Computed values

PBEsol ΔSCF on r2SCAN+rVV10 geometries run on pristine Rh(111), C atom (bonded to 3 H and N; one of 8 alike) of intact adsorbed Hf(NMe2)4, coverage = 1.01/nm2 (remark: not checked against measurements) finished: C 1s XPS chemical shift vs. C bonded to 3 H and N in tetrakis(dimethylamido)hafnium vapor with the work function of the adsorbate-free surface added = -0.27 eV
HSE06 run on alpha-aluminum fluoride (No. 167), magnesium in an interstitial position, chemical potentials referenced to the elemental phases (remark: a lower state may be missing; the guest may have taken a host atom's site; not checked against measurements) finished: ΔEf(q = 0) with the Fermi energy at the VBM = 4.30 eV
PBEsol run on CoSi (P213), Zn on Co's site (remark: not checked against measurements) finished: E_f − E_f,min for Zn sites, Co-rich limit bounded by zero native defect formation energy = 3.20 eV, E_f − E_f,min for Zn sites, Si-rich limit bounded by zero native defect formation energy = 0.00 eV, formation energy above that of the most favorable Zn site, for chemical potentials at the middle of their allowed range = 1.16 eV
r2SCAN+rVV10 run on clean a-InGaZnO₄ slab, C atom (bonded to 3 H and C) of intact adsorbed Pt(MeCp)Me3, coverage = 0.86/nm2 (remark: one small patch, and a learned potential made the glass) finished: shortest C–H bond length = 1.09 angstrom, C-H bond length (max) = 1.10 angstrom, bonded C–C distance = 1.49 angstrom, height along the surface normal, measured from the adsorbate-free slab's topmost heavy atom = 1.0 angstrom
DD-PBE0 run on oxygen vacancy in amorphous In–Ga–Zn–O (In:Ga:Zn = 3:1:1), realization no. 1 of the 168-atom cell (remark: a learned potential made the glass; not checked against measurements) finished: long-range migration barrier from the lowest-energy site, charge state +2 = 1.56 eV
PBE0-D3(BJ)/SMD//B3LYP-D4 run on hydrolysis of the Si–Si bond in the SiGe cluster model Si(GeH₃)₂(OH)-SiH₃ in aqueous solution, neat H₂O, 3 added explicit H₂O, associative route other than the lowest-lying one located (remark: this method missed its lab check) finished: free energy of activation ΔG_act (25 °C, max. rise from reactants or any prior minimum) = 110.5 kJ/mol
HSE06//r2SCAN+rVV10 run on partially F-substituted Si(100)-(2×1):Cl (one Cl per dimer atom, 1.7 Cl nm⁻² exchanged for F), surface area of 1.18 nm² per cell (remark: r2SCAN+rVV10 missed its lab check on level shifts) finished: valence-band maximum (VBM) of the upper half-slab on the absolute vacuum scale = -6.64 eV, lowest unoccupied state in the upper half of the slab, referenced to the vacuum level = -4.92 eV
scalar-relativistic PBE0 run on an isolated pair of neutral Fe and Hf atoms, lowest electronic state found, relative to the separate atoms (remark: not checked against measurements) finished: energy relative to the separated atoms at R = 0.3 Å = 10254.1 eV, energy relative to the separated atoms at R = 0.35 Å = 6798.1 eV, energy relative to the separated atoms at R = 0.4 Å = 4589.2 eV, energy relative to the separated atoms at R = 0.45 Å = 3178.8 eV, energy relative to the separated atoms at R = 0.5 Å = 2263.6 eV, energy relative to the separated atoms at R = 0.6 Å = 1212.9 eV
transition-state theory on optB88-vdW//r2SCAN+rVV10 run on methyl-functionalized amorphous SiO₂ (model of SiOCH) with 2.8 Si-CH₃/nm² and 1.4 OH/nm², reaction RuCpEt(CO)2 → Ru(C5H5)Et(CO)* + CO (RuCpEt(CO)2 = dicarbonyl(cyclopentadienyl)(ethyl)ruthenium) at a full inhibitor layer of (dimethylamino)trimethylsilane (bound by SiMe3(NMe2) + H* → SiC3H9* + C2H7N; 0.7 per nm²), in-plane cell area 1.45 nm², pressure of the gas 10 Pa (remark: not checked against measurements; an unconfirmed saddle; one patch of a glass that a learned potential made; the slab may have a lower form; with estimated vibrations) finished: decadic logarithm of the rate coefficient in s⁻¹ for reaction out of the adsorbed state at 250 °C = -9.0
ωB97X-D3(BJ) run on gaseous In(CF3), name: (trifluoromethyl)indium finished: Hirshfeld partial charge on indium = 0.38 e, Hirshfeld partial charge of the trifluoromethyl (CF₃) ligand = -0.38 e
r2SCAN-D4//ωB97X-D3(BJ) run on gas-phase dissociation SiCl(NHMe) → SiCl + NHMe (remark: not checked against measurements) finished: BDE(0 K) = 4.07 eV
a collision-limit estimate on ωB97M(2)//PBE0-D3(BJ) run on the gas-phase reaction BH2Br → BHBr + H (remark: not checked against measurements) finished: log10 k∞ (s⁻¹), upper bound, 200 °C = -31.4, log10 k∞ (s⁻¹), upper bound, 300 °C = -22.9, log10 k∞ (s⁻¹), upper bound, 400 °C = -17.0
r2SCAN-D4//ωB97X-D3(BJ) run on dissociative electron attachment to gas-phase AlHI yielding AlI⁻ + H (remark: not checked against measurements) finished: thermochemical threshold Eth(0 K) = 1.16 eV
HSE06 on r2SCAN geometries run on a-InGaO (In:Ga = 1:5), O atom (bonded to 1 In and 2 Ga at 1.84 to 2.39 Å), non-defective cell, melt-quench realization 2 (remark: such values missed their lab check; a learned potential made the glass) finished: C_Q(¹⁷O) = 5.91 MHz
r²SCAN run on orthorhombic Pca2_1 Hf₀.₅Zr₀.₅O₂ with Gd and Sc on 3.12% and 3.12% of the cation sites and compensating V_O on 1.56% of the O sites, fully relaxed, single Hf₁₅Zr₁₅GdScO₆₃ SQS finished: average low-frequency dielectric constant at constant strain = 24.1, long-axis (a) static dielectric constant, strain-clamped = 20.7, ε22^S (static) = 25.3, static dielectric constant along the polar c axis at fixed strain = 26.3
PBE0-D3(BJ)//ωB97X-D3(BJ) run on the gas-phase dissociative electron attachment e⁻ + NiF2 → NiF⁻ + F (remark: not checked against measurements; a ground state's spin is unsure) finished: thermochemical threshold Eth(0 K) = 3.57 eV